DFT results

1. Pd5Nb4 [I4/mmm, No. 139], (411) facet: r²SCAN work function Φ 4.40 eV
2. Sc6CP2 [P2_1/c, No. 14], (011) facet: r²SCAN γ_surf 1.31 J/m^2
3. MnTi3B4 [Pmmm, No. 47]: r²SCAN shear modulus G 183 GPa, Young modulus 430 GPa
4. Ni2Pr6N [P2_1/c, No. 14]: r²SCAN ρ_calc 6.85 g/cm^3, formation energy with respect to competing phases 16 meV/atom, total DOS at the Fermi energy 0.77 per eV per atom
5. Cd4OS3 [P-43m, No. 215]: HSE06 V/N 22.8 Å^3/atom
6. Bi3Au8Ca [R3m, No. 160]: r²SCAN+rVV10 ρ_calc 14.71 g/cm^3, formation energy with respect to competing phases 15 meV/atom, crystal binding energy relative to isolated atoms 3.56 eV per atom, total DOS at the Fermi energy 0.25 per eV per atom
7. MgLi2GeS4 [I-4, No. 82], temperature: 300, mass of: Li, mass: 107.9: Boltzmann equation in the hybrid HSE06, with Li's mass set to 107.9 proportion of lattice thermal conductivity due to interband phonon tunnelling at room temperature (Boltzmann transport, HSE06, modified mass for one element) 3.00 %, four-phonon scattering fraction for heat-carrying phonons at room temperature (BTE, HSE06, one element's mass changed) 11.0 %, phonon mean free path at 50% cumulative lattice thermal conductivity at room temperature (BTE, HSE06, one element's mass changed) 131.4 nm, lattice thermal conductivity along the a axis at room temperature from the Boltzmann transport equation using HSE06, with the mass of one element altered 3.26 W/mK, κL along b at room temperature (BTE, HSE06, one element's mass modified) 3.26 W/mK, κph parallel to c at room temperature from the Peierls–Boltzmann equation at the HSE06 level, with one element assigned a different mass 3.61 W/mK
8. zinc-blende CdTe [F-43m], start: r²SCAN, carriers: holes: G₀W₀@r²SCAN hole mass mh at the G_0W_0 level (min. over directions) 0.53 m_e, maximum directional hole effective mass (G₀W₀) 0.53 m_e, assured DOS mass md* for holes from G₀W₀ 0.83 m_e, G0W0 Fermi surface complexity factor for holes 1.9, assured hole Fermi-surface complexity factor Nv*K* at the G₀W₀ level 1.9